m-phase HfO2(010) film between TiN(001) contacts with 3.7 added oxygen atoms per square nanometer, N atom (bonded to 6 Ti at 2.08 to 2.17 Å; 3.0 Å from the defect's centre; 2.1 Å into the electrode from the electrode's outer plane) at an N vacancy (4.2 Å into the electrode from the electrode's outer plane) in a stack / LAK ΔSCF on r2SCAN geometries (remark: atoms' shifts narrowly missed their lab check; one small model of the interface) / N 1s BE (vs. EF, calibrated to one measured line): 397.14 eV / ΔBE of N 1s (reference: mean line inside the electrode, defect absent): 0.04 eV
amorphous oxide with a metal composition of In:Ga:Zn = 1:3:2, Ga atom (bonded to 4 O; 3.94 Å from the defect) at an O vacancy holding one H (charge -1; as H on metal; the missing O was bonded to 2 In, 1 Ga and 1 Zn; nearest metals In at 2.0 Å, In at 2.2 Å, Ga at 2.2 Å, Zn at 2.3 Å and Ga at 3.5 Å) / LAK on r2SCAN geometries (remark: such values missed their lab check; a learned potential made the glass; metals trap two of the electrons, and in HSE06 such forms are almost never as stable as charge +1) / C_Q(⁷¹Ga): 10.9 MHz